Calculated properties

Formula & Space group & Case & Functional & Remark & Result \\
\hline
trifluoroacetylacetone (enol) adsorbed on bare Co(0001) & - & coverage 1.19 per nm², intact & r2SCAN+rVV10 & this method missed its lab check & adsorption energy E_ads (negative = exothermic) -1.65 eV \\
clean W(110) & - & ordered monolayer of the alkyne C20H38 (R-C≡CH → RCC* + ½ H2, R = octadecyl), coverage 3.54 molecules nm⁻², 1 per surface cell & r2SCAN+rVV10 on rev-vdW-DF2 geometries & not checked against measurements & grafting energy per molecule from the vapour onto the ungrafted surface (favourable when negative) -5.62 eV; WF of the uncoated surface 5.01 eV \\
diamond cubic Si & Fd-3m & substitutional tantalum impurity (Ta_Si), q = 0, S = 1/2, near-D2d symmetry & r2SCAN on HSE06 geometries & - & total spin population on the Si atoms 0.34 electrons; total spin population on the Ta atoms 0.66 electrons \\
wurtzite AlN & P63mc & substitutional sulfur on the nitrogen site (S_N), ground-state configuration in each charge state & HSE06 hybrid DFT & not checked against measurements & lowest diagonal component of the elastic dipole tensor in its principal axes, for charge state +1 and a Fermi level at the valence band edge (positive if it swells the crystal) 13.1 eV; intermediate principal value of the force dipole tensor (elastic dipole, positive for dilation of the crystal) in the +1 charge state, EF at the valence band top 13.1 eV; P_max(q = +1, EF = E_VBM), largest eigenvalue of the elastic dipole tensor (positive = expansion) 21.1 eV \\
amorphous Si3N4 with 4.3 NH2 and 4.3 NH per nm² & - & reaction N-H* + SiH3(NiPr2) → N-SiH3* + HNiPr2 (SiH3(NiPr2) = (diisopropylamino)silane), 1.16 nm² cell & r2SCAN+rVV10 & this method missed its lab check on barriers; a lower path may exist; its edge-sharing tetrahedra may be unusually reactive; one patch of a glass that a learned potential made; the slab has a lower form & transition-state energy relative to the adsorbed state 1.21 eV; saddle-point energy relative to the isolated reactants 0.53 eV \\
isolated neutral He–Pd atom pair & - & energies in the center-of-mass system, classical scattering by the repulsive branch of the lowest state identified & scalar-relativistic LDA & not checked against measurements & momentum-transport cross section for collisions at 100 eV 1.49 Å²; momentum-transport cross section for collisions at 300 eV 0.787 Å²; momentum-transport cross section for collisions at 1000 eV 0.335 Å²; momentum-transport cross section for collisions at 3000 eV 0.121 Å² \\
clean Ru(0001) & - & reaction MoCl4* → MoCl3* + Cl* (further dissociation; following MoCl5 → MoCl4* + Cl*; the grafted Mo is bonded to one Ru of the surface), 1.01 nm² simulation cell & RPBE//r2SCAN+rVV10 & not checked against measurements & energy of reaction to the product, lowest-energy site found 0.22 eV \\
LaCl3(10-10) facet & - & reaction La(TMEDA)* + 3 Cl* → La vacancy + LaCl3(TMEDA)(g) (TMEDA = tetramethylethylenediamine) at a top La atom (originally bonded to 8 Cl), in-plane supercell area: 1.96 nm2 & HSE06-D3(BJ)//r2SCAN+rVV10 & not checked against measurements; a state may be metastable & energy change on desorption of the etch product 4.18 eV \\
AuAl & P21/m & aluminum-on-gold antisite defect (Al_Au), Au 2e site, nearest neighbor Al at 2.59 Å, β = 92° & PBEsol + defect scattering theory & not checked against measurements & Tr(Δρ0)/(3c) (c → 0) 6.90 μΩ cm per at.% \\
saddle point for H migration into the Ir(111) surface & - & weakest-bound atom of a 10.3 atoms/nm² H adlayer (6 per supercell), between its preferred adsorption site and its preferred subsurface site in the top 2.15 Å, others still adsorbed & rev-vdW-DF2 & the saddle leads to a state with another adatom moved & lower transverse-mode frequency of hydrogen in the rigid-lattice approximation 959 cm^-1; higher of the two H vibrational frequencies perpendicular to the path (host atoms fixed) 1631 cm^-1 \\
electron-impact dissociative attachment of AlBr2I gas forming AlBr2 and I⁻ & - & - & B2GP-PLYP-D3(BJ)//ωB97X-D3(BJ) & not checked against measurements & thermochemical threshold at 0 K 0.46 eV \\
Sb-doped wurtzite AlN with Sb on 16.7% of cation sites & - & σ = 0, monodomain, single SQS configuration, Al40Sb8N48 & DFT-LDA & the same calculation in r2SCAN+rVV10 missed its lab check; the gap is narrow, which makes responses unsure & d33 4.2 pm/V; d31 -1.6 pm/V; d15 -2.6 pm/V; clamped-film piezoelectric coefficient d33,f along c 3.20 pm/V \\
gas-phase reaction GaBr3(py) → GaBr3 + pyridine & - & py: pyridine & ωB97M-V//PBE0-D3(BJ) & this method missed its lab check & bond dissociation energy at 298 K (as an enthalpy) 134.8 kJ/mol; Gibbs free energy of reaction at 298 K and 1 bar 90 kJ/mol; Gibbs free energy of reaction at 500 K and 1 bar 58 kJ/mol; Gibbs free energy of reaction at 700 K and 1 bar 25 kJ/mol \\
gaseous RhHF2 & - & - & PBE0-D3(BJ) & - & molecular dipole moment 0.36 D; orbital energy of the HOMO -8.24 eV; calculated energy difference between the LUMO and the HOMO 3.49 eV; zero-point vibrational energy (ZPVE) 26.6 kJ/mol; standard molar entropy S°_m(298 K) 292 J/(mol K); calculated harmonic wavenumber of the strongest IR absorption band 718 cm^-1 \\
clean Si-Co-Si trilayer-terminated CoSi2(111) & - & C atom (bonded to 3 F and C; 2.9 Å above the adsorbate-free surface's top heavy atom) of intact adsorbed hexafluoroacetylacetone (enol), coverage 0.91 × 10¹⁴ cm⁻² & RPBE ΔSCF on r2SCAN+rVV10 geometries & not checked against measurements & core-level C 1s binding-energy shift (relative to C bonded to 3 F and C in gaseous Hhfac, 1.34, 1.34, 1.34 and 1.52 Å from its heavy neighbours, after adding the adsorbate-free surface's work function) -2.63 eV \\
gaseous Ir(C5Me5)⁻ & - & quartet, anion of: (pentamethylcyclopentadienyl)iridium & ωB97M-V//ωB97X-D3(BJ) & - & electronic energy of the doublet relative to the quartet 0.66 eV \\
gas-phase ion-pair formation e⁻ + Rh(MeCp)2 → Rh(MeCp)⁺ + MeCp⁻ + e⁻ & - & - & PBE0-D3(BJ)//ωB97X-D3(BJ) & not checked against measurements & thermochemical threshold at 0 K 8.45 eV \\
the aqueous cleavage of the Si-O bond of Si(OSiH3)2(OH)-OSiH3 (a cluster model of SiO2) by HF & - & 3 further explicit waters, etchant at 1 mol/L, associative path & ωB97M-V/SMD//B3LYP-D4 & this method missed its lab check & G_rel of the reactant complex (RC) at 25 °C, with the infinitely separated reactants set to zero 29.2 kJ/mol; relative Gibbs free energy of TS1 (Si-F bond forming and 2 H transfers, 25 °C, separated reactants set to zero) 58.8 kJ/mol; ΔG for forming the first intermediate, an adduct, from the separate reactants at 25 °C 50.0 kJ/mol; Gibbs free energy change from the separated reactants to the second intermediate, an adduct, at 25 °C 43.4 kJ/mol; ΔG of the product complex vs. separated reactants (25 °C) 18.7 kJ/mol \\
dried amorphous SiO2, with strained, exposed Si and 1.4 free OH per nm² & - & tricarbonyl(trimethylenemethane)ruthenium adsorbed on a full inhibitor layer of aniline (bound by aniline → C6H6N* + H*; 1.4 per nm²), less one molecule per cell,, 1.45 nm² cell, gas at 10 Pa & transition-state theory on optB88-vdW//r2SCAN+rVV10 & not checked against measurements; one patch of a glass that a learned potential made; the slab has a lower form; with estimated vibrations & log10(θ) at adsorption-desorption equilibrium for the intact molecule, 250 °C, reactions ignored -6.4 \\
low-density amorphous InGaZnO4 (4.75 g/cm³) & - & O atom (bonded to 3 In and 1 Ga; 3.66 Å from the defect) at an O vacancy holding one H (charge -1; as H on metal; the missing O was bonded to 1 In, 1 Ga and 1 Zn; nearest metals Zn at 1.6 Å, Ga at 2.0 Å, In at 2.5 Å, Ga at 3.2 Å and Zn at 3.7 Å) & r2SCAN meta-GGA & such values missed their lab check; a learned potential made the glass; metals trap two of the electrons, and in HSE06 such forms are almost never as stable as charge +1; the sign means little, as η is near 1 & C_Q(¹⁷O) 2.49 MHz; quadrupole asymmetry parameter η 0.91 \\
gas-phase dissociative ionization e⁻ + GeMe2F → GeMe2⁺ + F + 2 e⁻ & - & - & ωB97M-V//ωB97X-D3(BJ) & not checked against measurements & thermochemical threshold at 0 K 12.14 eV \\
isolated neutral Ni–Au atom pair & - & lowest-energy electronic solution found, head-on encounter, energy as ECM & scalar-relativistic r2SCAN & not checked against measurements & r_min(E = 1000 eV) 0.657 Å; r_min(E = 3000 eV) 0.4829 Å \\
SiF2 adsorbed on the clean α-Al2O3(0001) surface & - & undissociated, 0.73 molecules/nm² & r2SCAN+rVV10 & not checked against measurements; partly dissociated, with a bond stretched by over 18%; at best metastable, as a reacted form is lower in r2SCAN+rVV10 & adsorption energy E_ads (negative = exothermic) -2.10 eV \\
amorphous oxide with a metal composition of In:Ga:Zn = 5:1:3 & - & O atom (bonded to 4 In; 3.29 Å from the defect) at an O vacancy holding one H (charge -1; as H on metal; the missing O was bonded to 3 In and 1 Zn; nearest metals In at 1.7 Å, Zn at 2.1 Å, In at 2.5 Å, In at 2.6 Å and In at 3.4 Å) & LAK on r2SCAN geometries & such values missed their lab check; a learned potential made the glass; it may ionize in a larger cell; metals trap two of the electrons, and in HSE06 such forms are almost never as stable as charge +1 & C_Q(¹⁷O) 0.83 MHz \\